| crystal | case | functional | remark | electric quadrupole coupling constant C_Q of the O-17 nucleus [MHz] |
|---|---|---|---|---|
| InGaZnO<sub>4</sub> in a low-density amorphous state at 5.53 g/cm³ | O atom (bonded to 1 In, 1 Ga and 1 Zn; 3.36 Å from the defect) at an O vacancy holding one H (charge +1; as H on metal; the missing O was bonded to 3 Ga and 1 Zn; nearest metals Ga at 2.1 Å, Zn at 2.2 Å, Ga at 2.4 Å, Ga at 2.5 Å and Ga at 3.1 Å) | HSE06 on r2SCAN geometries | such values missed their lab check; a learned potential made the glass; the structure isn't a minimum in HSE06 | 4.25 |